Crystal & Case & Method & Remark & Result \\
\hline
process S(O)$_2$(OH)(OOH) + Ge(OH)$_2$(GeH$_3$)$_2$ → H$_2$SO$_4$ + Ge(OH)$_2$(GeH$_3$)(OGeH$_3$) in the aqueous phase & non-ionized species at 1 mol·L⁻¹ in pure water, solvent not modeled explicitly & PBE0-D3(BJ)/SMD//B3LYP-D4 & checked against only a few measurements & Gibbs free energy change for the reaction at 25 °C -384.2 kJ mol⁻¹ \\
the aqueous reaction HF + AlCl2(SbH2)(H2O) → AlFCl2(H2O) + SbH3 & undissociated molecules at 1 mol/L in pure water, no explicit solvent & ωB97M-V/SMD//B3LYP-D4 & checked against only a few measurements; the continuum hydrates HF too weakly & Gibbs free energy change for the reaction at 25 °C -135.4 kJ mol⁻¹; ΔE$_{rxn}$ (electronic) -124.3 kJ mol⁻¹ \\
process H$_2$O + GeF$_2$(OH)(OSiH$_3$) → SiH$_3$(OH) + GeF$_2$(OH)$_2$ in the aqueous phase & non-ionized species at 1 mol·L⁻¹ in pure water, solvent not modeled explicitly & PBE0-D3(BJ)/SMD//B3LYP-D4 & checked against only a few measurements & Gibbs free energy change for the reaction at 25 °C -6.8 kJ mol⁻¹ \\
process HF + ZrF$_3$(NH$_2$) → NH$_3$ + ZrF$_4$ in the aqueous phase & non-ionized species at 1 mol·L⁻¹ in pure water, solvent not modeled explicitly & LC-ωPBE-D3(BJ)/SMD//B3LYP-D4 & checked against only a few measurements; the continuum hydrates HF too weakly & Gibbs free energy change for the reaction at 25 °C -118.8 kJ mol⁻¹ \\
the aqueous reaction S(O)2(OH)(OOH) + H16Si10 (SMILES [SiH2]1[SiH]2[SiH2][SiH]3[SiH2][SiH]1[SiH2][SiH]([SiH2]2)[SiH2]3) → H16OSi10 (SMILES O1[SiH2][SiH]2[SiH2][SiH]3[SiH2][SiH]1[SiH2][SiH]([SiH2]2)[SiH2]3) + H2SO4 & undissociated molecules at 1 mol/L in pure water, no explicit solvent & ωB97M-V/C-PCM//B3LYP-D4 & checked against only a few measurements & Gibbs free energy change for the reaction at 25 °C -486.8 kJ mol⁻¹ \\
[SiH$_2$(OH)(BH$_3$)]⁻ + S(O)$_2$(OH)(OOH) → [SiH$_2$(OH)(OBH$_3$)]⁻ + H$_2$SO$_4$ (in water) & non-ionized species at 1 mol·L⁻¹ in pure water, solvent not modeled explicitly & ωB97M-V/SMD//B3LYP-D4 & checked against only a few measurements & Gibbs free energy change for the reaction at 25 °C -499.5 kJ mol⁻¹; ΔE$_{rxn}$ (electronic) -509.5 kJ mol⁻¹ \\
the aqueous reaction H3PO4 + Ti(OH)(OSiH3)3 → Ti(OH)(OSiH3)2(OP(O)(OH)2) + SiH3(OH) & undissociated molecules at 1 mol/L in pure water, no explicit solvent & DLPNO-CCSD(T)/CBS//B3LYP-D4 plus ωB97M-V/SMD solvation & checked against only a few measurements & Gibbs free energy change for the reaction at 25 °C 8.1 kJ mol⁻¹ \\
exchange reaction Si(OH)$_3$(OIn(OH)$_2$(H$_2$O)) + H$_3$PO$_4$ → P(O)(OH)$_2$(OIn(OH)$_2$(H$_2$O)) + Si(OH)$_4$ in aqueous medium & non-ionized species at 1 mol·L⁻¹ in pure water, solvent not modeled explicitly & r2SCAN-D4/SMD//B3LYP-D4 & checked against only a few measurements & Gibbs free energy change for the reaction at 25 °C -33.1 kJ mol⁻¹ \\
the aqueous reaction HF + GeF(OH)(GeH3)2 → GeH4 + GeF2(OH)(GeH3) & undissociated molecules at 1 mol/L in pure water, no explicit solvent & r2SCAN-D4/SMD//B3LYP-D4 & checked against only a few measurements; the continuum hydrates HF too weakly & Gibbs free energy change for the reaction at 25 °C -53.5 kJ mol⁻¹ \\
aqueous reaction H3PO4 + [SiF3(OAl(OH)3)]⁻ → SiF3(OP(O)(OH)2) + [Al(OH)4]⁻ & non-ionized species at 1 mol·L⁻¹ in pure water, solvent not modeled explicitly & LC-ωPBE-D3(BJ)/SMD//B3LYP-D4 & checked against only a few measurements & Gibbs free energy change for the reaction at 25 °C 65.9 kJ mol⁻¹ \\
aqueous transformation of the reactants HCl and In(OH)$_2$(NHInCl$_2$(H$_2$O))(H$_2$O) into the products In(OH)$_2$(NH$_2$)(H$_2$O) and InCl$_3$(H$_2$O) & non-ionized species at 1 mol·L⁻¹ in pure water, solvent not modeled explicitly & r2SCAN-D4/SMD//B3LYP-D4 & checked against only a few measurements & Gibbs free energy change for the reaction at 25 °C -68.8 kJ mol⁻¹ \\
aqueous reaction H2O + C2H8O2Si2 (SMILES O[Si]1(O)C[SiH2]C1) → Si(OH)3(CH2SiH2CH3) & non-ionized species at 1 mol·L⁻¹ in pure water, solvent not modeled explicitly & ωB97M-V/C-PCM//B3LYP-D4 & checked against only a few measurements & Gibbs free energy change for the reaction at 25 °C -151.0 kJ mol⁻¹ \\